MgCoF₄ in #109 by r2SCAN+U → shortest Mg–F distance 1.99 Å, shortest Co–F distance 2.01 Å
Ca3Bi2Te6 in R-3m by r2SCAN+rVV10 → shortest Bi–Te distance 3.06 Å, shortest Ca–Te distance 3.16 Å